1. a shorted capacitor of polar (Pca21) Hf0.5Zr0.5O2 (001) between N-ended TiN(111) electrodes, 8 cation planes thick, ordered alloy, rock-salt TiN strained to fit the film, abrupt single-domain model, polarization counted from cubic fluorite, with 1 O added for each outermost cation at its top interface, polarized away from the top interface, planes counted from the interface that the polarization points away from: r2SCAN+rVV10 (remark: not checked against measurements; an electrode reconstructed) local density of states at the Fermi energy in cation plane 7 0.00021 per eV per cation, local density of states at the Fermi energy in cation plane 8 0.0020 per eV per cation